rev-vdW-DF2 run on α-cristobalite SiO2(101) with 4.9 single silanols per nm², band of the O-H stretch of OH bonded to Si (the lower in wavenumber of 2 such; one mode per cell) at the reacting site after the step O-H* + SiH2I2 → O-SiH2I* + HI, 1.6 nm² cell (remark: the product may have lower forms) finished: average length of the stretching bonds = 0.979 Å
rev-vdW-DF2 run on Si (001) (2×1 phase, H-capped elsewhere), band of the antisymmetric B-H stretch of BH2 bonded to two Si (one mode per cell) at the reacting site after the step B2H6(g) → BH3* + BH3(g) (at the two atoms of one dimer (bare Si and bare Si)), 2.4 nm² cell (remark: the product may have lower forms) finished: average length of the stretching bonds = 1.206 Å
PBEsol run on (0001) face of beta-Si3N4 carrying 6.0 NH2 sites and 6.0 NH sites per nm², band of the N-H stretch of hydrogen-bonded NH2 bonded to Si (one mode per cell) at the reacting site after the step N-H* + Hf(NMe2)4 → N-Hf(NMe2)3* + HNMe2, 1.5 nm² cell (remark: the product may have lower forms) finished: average length of the stretching bonds = 1.034 Å